First-principles data

otherwise chlorine-covered germanium (001)-(2×1) surface, reaction SiH3Cl(g) → SiH3* + Cl* (dissociative adsorption) at the two atoms of one dimer (bare Ge and bare Ge), surface cell area 2.56 nm² | r2SCAN+rVV10 | transition-state interatomic distance of the Si–Ge bond made in the reaction 2.82 Å | transition-state interatomic distance of the Cl–Ge bond made in the reaction 2.32 Å | TS bond length of the Si–Cl bond that is cleaved 2.42 Å | lower bound on the imaginary frequency of the transition state 242 cm⁻¹